Calculated properties

Calculations on Ti6Ga2O (Fm-3m) with SG4 (remark: without LO-TO splitting) yield a highest zone-center phonon frequency of 517 cm⁻¹. With MACE-MPA-0 (machine-learned potential), we obtain for Hg3Cd3S4Te2 (P3m1, trigonal) (remark: without LO-TO splitting) a highest zone-center phonon frequency of 251 cm⁻¹.